First-principles data

crystal & system & functional & instantaneous E_k of Br in the surface-normal direction at 14.8 fs [eV] & instantaneous E_k of Br in the surface-normal direction at 28.3 fs [eV] & instantaneous E_k of Br in the surface-normal direction at 43.3 fs [eV] & instantaneous E_k of Br in the surface-normal direction at 58.3 fs [eV] & instantaneous E_k of Br in the surface-normal direction at 74.8 fs [eV] \\
\hline
hydroxylated α-Al2O3(0001), with 15.3 bridging OH per nm², then modified (OH replaced by Br: 0.7 per nm²) & recoil ejection of Br from the surface, kick along the outward normal to the Br atom, which has 1 Br-Al bond to the surface and is outermost, 1.37 nm² cell at 0 K, one trajectory after a recoil of 5.596 eV & r2SCAN molecular dynamics & 5.41 & 5.05 & 4.59 & 4.15 & 3.73 \\